First-principles data

With r2SCAN, we obtain for Mg2Ti3O8 (space group No. 186) a magnetization M of 0.00 μB per atom.
Calculations on Cs7Fe4F15 (space group P21/c) with r²SCAN+U yield a magnetization M of 0.00 μB per atom.